Calculated properties

Formula  Space group  System  Theory  Remark  E_f [eV per atom]
Al4In2PAs5  Pm  -  PET-MAD-S 1.6 (machine-learned potential)  -  -0.53
NaLiTa2O6  R3  -  DFT (LDA)  -  -2.99
B6AsP2Sb3  P31m  -  rSCAN  -  0.13
Sr6SiGeO2  Imm2  -  DFT-PBEsol  -  -1.44
AlGa3SbAs3  R3m  -  MACE-MPA-0+D3(BJ) (machine-learned potential)  -  -0.27
Co3Pt2Ni2  I4/mmm  -  PET-OMat-S (machine-learned potential)  -  -0.03
HfNbS4  P2/m  isolated sheet, 1 layer  PET-OMAD-S (machine-learned potential)  doubtful: it includes the strain energy of another functional's geometry  -1.29
Sn2NBr  -  isolated sheet  DFT-PBE  -  -0.13
Ga5AlP3Sb3  P3m1  -  WC  -  -0.20
Pb4SeS3  Pm-3m  -  DFT-r2SCAN  doubtful: it includes the strain energy of another functional's geometry  -0.68
In3P2Sb  I-4m2  -  DFT-PBEsol  -  -0.14
MgCd2Zn2HgO6  Cm  -  PBE+D4  doubtful: it includes the strain energy of another functional's geometry  -1.32
PtPdNi2Si4  Pm  -  DFT-PBEsol  -  -0.64
Al3GaSb3Bi  Pmm2  -  DFT-PBEsol  -  -0.05
Ta3CN2  Amm2  -  DFT-r2SCAN  -  -1.05
Zr3CN2  P-3m1  -  PET-MAD-S 1.6 (machine-learned potential)  -  -1.72
LiYGa4  P-6m2  -  SevenNet-0 (machine-learned potential)  -  -0.49
Cs2NaLiSiO4  P1  -  DFT-PBEsol  doubtful: it includes the strain energy of another functional's geometry  -2.13
TaNbO5  P21/m  -  MACE-MPA-0+D3(BJ) (machine-learned potential)  -  -2.85
Al3InN4  Cmmm  -  revPBE  -  -0.50
beta-BaZn2As2  I4/mmm  -  AM05  -  -0.66
In5GaAs6  Pm  -  MACE-MPA-0+D3(BJ) (machine-learned potential)  -  -0.19
Sc4AlGa3O12  R3  -  SevenNet-l3i5 (machine-learned potential)  -  -2.77
WMo3N4  P-6m2  -  PET-MAD-S 1.6 (machine-learned potential)  -  -0.48
WMo2Si6  C222  -  DFT-PBEsol  -  -0.51
InScO3  R3c  -  DFT-PBEsol  -  -2.59
Fe2SSe  P4mm  sheet, 1 layer  PET-OMat-S (machine-learned potential)  doubtful: it includes the strain energy of another functional's geometry  -0.40
YPaO4  I41/amd  -  SCAN  doubtful: it includes the strain energy of another functional's geometry  -4.08
MgCd3O4  P-43m  -  DFT (LDA)  doubtful: it includes the strain energy of another functional's geometry  -1.49
LiGaTaS4  Imma  -  DFT-PBEsol  -  -0.95
SnSb2Se2Te2  R3m  -  rVV10  -  -0.22
W2SSe2Te  Cm  isolated sheet, 1 layer  rev-vdW-DF2  -  -0.43